Compound, System, Method, Remark, Result
an O vacancy holding one H in amorphous In-Sn-Zn oxide (In:Sn:Zn = 4:1:1), "charge 0, with H bonded to Sn at 2.02 Å, In at 2.18 Å, and 2.85 Å from the nearest O", r2SCAN meta-GGA, a learned potential made the glass, Bader charge of the hydrogen atom -0.45 e
O vacancy holding one H in amorphous Sn-Zn oxide (Sn:Zn = 1:1), "H bound to Zn/Sn at 1.71/1.90 Å, q = 0, no O closer to H than the one at 2.60 Å", r2SCAN meta-GGA, a learned potential made the glass, Bader charge of the hydrogen atom -0.32 e
V_OH defect (one H inside an O vacancy) in a-In-Ga-Mg-O with In:Ga:Mg = 1:1:1, "0 charge state, H coordinated to two In (1.88, 1.93 Å) and one Mg (2.13 Å), nearest O 2.67 Å from H", r2SCAN meta-GGA, a learned potential made the glass, Bader charge of the hydrogen atom -0.48 e
O vacancy holding one H in amorphous In-Ge oxide (In:Ge = 5:1), "0 charge state, H coordinated by three In (1.93, 2.35, 2.38 Å) and 2.81 Å from the closest O", r2SCAN meta-GGA, a learned potential made the glass, Bader charge of the hydrogen atom -0.50 e
an extra H atom in amorphous Ru80P20, "in one cell, at the most stable site, with nearby atoms Ru 1.87, Ru 1.89, Ru 1.97, Ru 2.04, Ru 2.05 Å away", r2SCAN meta-GGA, a learned potential made the glass, QTAIM charge on H -0.19 e; approximate partial volume of H 1.9 Å^3; maximum host-atom displacement (Ru atom) 0.08 Å